First-principles data

Ru2ThLaAs2O2 (#99), (001) slab / r²SCAN / surface energy γ: 1.34 J/m2
Cs4Si4Te3Se7 (#198), (110) slab / r2SCAN+rVV10 / surface energy γ: 0.20 J/m2
SiBCP (#156), (01-12) slab / r²SCAN (remark: may be polar) / surface energy γ: 2.36 J/m2
NaGaGeSe4 (I-4), (110) surface / r2SCAN+rVV10 (remark: may be polar) / surface energy γ: 0.61 J/m2
baddeleyite TiO2, (111) slab / r²SCAN (remark: perhaps lowered by a distortion) / surface energy γ: 1.05 J/m2; vs lab value: TiO2 (rutile, P42/mnm): mean surface energy = 2.2 J/m² (surface enthalpy)
Zn15Li2Na2 (#166), (12-32) slab / r²SCAN / surface energy γ: 0.88 J/m2
PbThTe3 (Fddd), (111) surface / r²SCAN / surface energy γ: 0.24 J/m2
ZrSi2 (#137), (116) slab / r²SCAN / surface energy γ: 1.61 J/m2
TiRa2O4 (#14), (10-1) slab / r²SCAN (remark: perhaps lowered by a distortion) / surface energy γ: 0.62 J/m2
K3AgAl4O8 (P21), (201) surface / r2SCAN+rVV10 / surface energy γ: 1.28 J/m2
Pd5Li6As (#12), (100) slab / r²SCAN / surface energy γ: 0.93 J/m2
Ta2BiLaCa4O12 (#1), (112) slab / r²SCAN / surface energy γ: 1.17 J/m2
GaZnSbTe (#160), (01-15) slab / r2SCAN+rVV10 (remark: may be polar) / surface energy γ: 0.72 J/m2
cubic VSrO3 (#221), (110) slab / r²SCAN / surface energy γ: 1.31 J/m2
Ca6CBi2O (Fm-3m), (110) surface / r²SCAN (remark: may be polar) / surface energy γ: 1.31 J/m2
Ca4LiNaSb2O2 (#115), (102) slab / r2SCAN+rVV10 (remark: may be polar) / surface energy γ: 0.87 J/m2